Calculated properties

cubic Mo3Zn in Pm-3n; GGA-PBEsol; Poisson's ratio (Hill average): 0.300; longitudinal speed of sound in a polycrystal: 6.289 km/s; transverse speed of sound in a polycrystal: 3.358 km/s; elastic Debye temperature: 455.9 K
ZrBi in P213; HSE12; Poisson's ratio (Hill average): 0.259; longitudinal speed of sound in a polycrystal: 4.215 km/s; transverse speed of sound in a polycrystal: 2.405 km/s; elastic Debye temperature: 275.8 K
hexagonal VCu3 in P63/mmc; HSE (remark: not the ground state); Poisson's ratio (Hill average): 0.334; longitudinal speed of sound in a polycrystal: 4.748 km/s; transverse speed of sound in a polycrystal: 2.373 km/s; elastic Debye temperature: 335.2 K
cubic Ti5Ir3 in Im-3m; HSE; Poisson's ratio (Hill average): 0.350; longitudinal speed of sound in a polycrystal: 5.264 km/s; transverse speed of sound in a polycrystal: 2.529 km/s; elastic Debye temperature: 344.7 K
TaCr2 in Fd-3m; HSE; Poisson's ratio (Hill average): 0.402; longitudinal speed of sound in a polycrystal: 5.488 km/s; transverse speed of sound in a polycrystal: 2.225 km/s; elastic Debye temperature: 315.2 K
orthorhombic Re5Fe in Cmmm, using the Mn5Fe cell parameters; r²SCAN; Poisson's ratio (Hill average): 0.321; longitudinal speed of sound in a polycrystal: 6.139 km/s; transverse speed of sound in a polycrystal: 3.155 km/s; elastic Debye temperature: 447.8 K
cubic Pb4Po3Te in Pm-3m; HISS; Poisson's ratio (Hill average): 0.241; longitudinal speed of sound in a polycrystal: 2.921 km/s; transverse speed of sound in a polycrystal: 1.707 km/s; elastic Debye temperature: 170.9 K
LuNi4Cu3O12 in Im-3; GGA-PBEsol; Poisson's ratio (Hill average): 0.330; longitudinal speed of sound in a polycrystal: 6.915 km/s; transverse speed of sound in a polycrystal: 3.481 km/s; elastic Debye temperature: 558.9 K
cubic Nb6NiCu in Pm-3; r²SCAN; Poisson's ratio (Hill average): 0.311; longitudinal speed of sound in a polycrystal: 5.811 km/s; transverse speed of sound in a polycrystal: 3.041 km/s; elastic Debye temperature: 398.3 K
cubic Cs2ThCl6 in Fm-3m; GGA-PBEsol; Poisson's ratio (Hill average): 0.292; longitudinal speed of sound in a polycrystal: 2.011 km/s; transverse speed of sound in a polycrystal: 1.089 km/s; elastic Debye temperature: 111.8 K
cubic WLi6 in Fm-3m; optB88-vdW; Poisson's ratio (Hill average): 0.274; longitudinal speed of sound in a polycrystal: 4.003 km/s; transverse speed of sound in a polycrystal: 2.233 km/s; elastic Debye temperature: 278.9 K
cubic MgAlBr6 in Fm-3m; AM05; Poisson's ratio (Hill average): 0.328; longitudinal speed of sound in a polycrystal: 3.739 km/s; transverse speed of sound in a polycrystal: 1.890 km/s; elastic Debye temperature: 195.6 K